Simulation summary

When orthorhombic HfLa<sub>2</sub>O<sub>7</sub>Ti [#46] is calculated with r²SCAN (remark: without LO-TO splitting), the maximum zone-center phonon frequency (no LO-TO splitting) is 759 cm^-1. When CuAu-ordered AgInS<sub>2</sub> (temperature: 600, bands: hse06, carriers: holes, doping: 19) is calculated with phonons at Γ and the response to a field (r2SCAN+rVV10), the AMSET input static dielectric constant ε<sub>0</sub> is 9.7 and the effective polar phonon frequency in energy units is 34 meV. We ran HSE06 on Lu3InO6 [R-3] and found that its calculated min. direct gap is 5.16 eV. We ran r²SCAN on rhombohedral Al<sub>2</sub>BiLaO<sub>6</sub> [#146] and found that its ΔE<sub>f</sub> is -2.93 eV/atom. When rhombohedral Ag<sub>3</sub>Cu<sub>3</sub>Ta<sub>2</sub>Te<sub>8</sub> [#160] is calculated with r²SCAN, the ΔE<sub>f</sub> is -0.29 eV/atom. When monoclinic ordered CaSn<sub>0.5</sub>Ge<sub>0.5</sub>Te<sub>2</sub> [#8] is calculated with r2SCAN+rVV10, the theoretical density is 5.16 g/cm^3, the energy above the convex hull of competing phases is 29 meV atom⁻¹ and the crystal binding energy relative to isolated atoms is 3.77 eV/atom. When ScGa(BO3)2 [R-3] (temperature: 300) is calculated with HSE06, the lattice thermal conductivity along the c axis at room temperature (BTE, HSE06) is 12.31 W/m·K. We ran r²SCAN on Ti2FeRu [Fm-3m] and found that its calculated VBM–CBM gap is 0.00 eV. When tetragonal O<sub>2</sub>Ru [#136] is calculated with HSE06, the magnetic moment is 0.00 Bohr magnetons per atom. We ran r²SCAN on the (010) surface of monoclinic CaNi<sub>2</sub>O<sub>4</sub> [#11] and found that its surface energy per unit area is 0.70 J/m². We ran r²SCAN on the (100) surface of tetragonal CdGeSe<sub>4</sub>Zn [#82] and found that its surface energy per unit area is 0.35 J/m². When the (10-11) surface of rhombohedral C<sub>3</sub>Ga<sub>2</sub>N<sub>6</sub> [#167] is calculated with r²SCAN, the surface energy per unit area is 0.46 J/m². We ran r2SCAN, for the best-conducting or the mean polarisation on Be12SiB6 [Cm] and found that its lowest plasmon energy (best-conducting or mean polarization) is 2.19 eV. We ran HSE06 on YGe2Si6O [R-3m] and found that its calculated VBM–CBM gap is 1.00 eV. When FeS2 (Pa-3) is measured, the bulk modulus is 147.9 GPa (pyrite, single crystal, 298 K, derived from single-crystal elastic constants). We ran r²SCAN on cubic FeS<sub>2</sub> and found that its K<sub>0</sub> is 155 GPa. When trigonal HfO<sub>8</sub>W<sub>2</sub> [#164] (start: r²SCAN, carriers: holes) is calculated with G0W0@r2SCAN, with spin-orbit coupling where it matters, averaged at 300 K, over all directions, the G₀W₀ mean hole effective mass m<sub>h</sub>* is 4.29 m₀.